Simulation summary

When Ge2Sn3Si2C (Amm2) is calculated with PBEsol (remark: doubtful: the cell and its end members may not have kept one structure), the enthalpy of mixing ΔH<sub>mix</sub> from the Amm2 end members Ge<sub>2</sub>Si<sub>5</sub>C and Ge<sub>2</sub>Sn<sub>5</sub>C is 137.3 meV/atom.